Fe5Pt6Pd (Cmmm) (spins ferromagnetic) was studied in DFT-r2SCAN, where its magnetic moment per atom equals 1.53 μB/atom.
Within DFT-PBEsol, WV3O8 (Cmmm, orthorhombic) (+2% biaxial strain in the (001) plane) is found to have an electronic DOS in a window of about ±0.4 eV centered on the Fermi energy of 0.510 states/eV per atom, a spin polarization near E_F of 45.94 %, a highest spin moment of any atom of 1.314 μB, a strain-induced change in total energy of 10.04 meV/atom and an average in-plane stress (σ_xx + σ_yy)/2 (tensile > 0) of 8.028 GPa.
Ta2TiWCo8 (P-4m2) (at 4 GPa) was studied in DFT-r2SCAN, where its ΔV/V_0 equals -1.724 %.
SmAgO3 (Pm-3m, cubic) was studied in DFT-PBEsol, where its density ρ equals 7.979 g cm⁻³, its nearest-neighbor distance averaged over all atoms equals 2.163 Å, its a-axis lattice constant equals 3.994 Å and its ⟨d⟩ from the Ag site to its 6 NNs equals 1.997 Å.